Simulation summary

Compound & Space group & Method & Calculated band gap [eV] \\
\hline
Sr2MgTeO6 & C2/m & r2SCAN+rVV10 & 3.60 \\